DFT results

[DD-RSH-CAM] cristobalite-like GeSe2 (I-42d), carbon at the selenium position (C_{Se}): nearest-neighbor C-Se distance (charge state +2) = 1.77 angstrom, distance of the C atom from the lattice site, charge +2 = 1.22 angstrom, nearest-neighbor C-Se distance (charge state +1) = 1.87 angstrom, distance of the C atom from the lattice site, charge +1 = 1.08 angstrom
[HSE06] wurtzite AlN (P63mc), tungsten at the aluminum position (W_{Al}), charge -1, spin 2, about Cs symmetry, nucleus: Al with 4 N at 1.83 to 1.90 Å, 3.32 Å from the atom with the most spin, mean of 2 alike (remark: sensitive to the k-mesh; the isotropic part lacks core polarization): aluminum-27 A-tensor principal value closest to zero = 8.63 MHz, principal ²⁷Al hyperfine coupling of second-largest magnitude = 9.11 MHz, largest-magnitude principal component of A(²⁷Al) = 10.4 MHz
[r²SCAN] In-Ga-O in the amorphous phase (In:Ga at. ratio 1:2), O atom (bonded to 3 In and 1 Ga; 3.10 Å from the defect) at an O vacancy (charge +2; the missing O was bonded to 2 Ga; nearest metals Ga at 2.2 Å, Ga at 2.7 Å, Ga at 2.9 Å, In at 3.4 Å and In at 3.5 Å) (remark: not checked against measurements; a learned potential made the glass; without the cell's charged background, about 0.2 eV higher per unit of positive charge; with the core hole its sign may differ): initial-state ΔBE(O 1s) vs. the O mean in the defect-free film = -0.06 eV, O 1s binding energy shift in the initial-state approximation, relative to the same atom without the defect = 0.08 eV
[r²SCAN+rVV10] fluorinated w-ZnO(0001) bearing 5.6 bridging F per nm², etch step *ZnF2 + *O + HF(g) + HF(g) → *ZnF2-F + *O-H + HF(g), where F is shared with Zn and Zn (HF splitting its H-F bond over ZnF2 and O, with a second HF as the proton's relay), lateral cell size: 1.08 nm² (remark: not checked against measurements; other bonds change too; the polar slab has an unscreened field; the product isn't quite the equation's): E(separated products) − E(separated reactants) = -0.88 eV, reaction energy before product desorption (relative to isolated reactants) = -1.85 eV, E_des of the gaseous product = 0.97 eV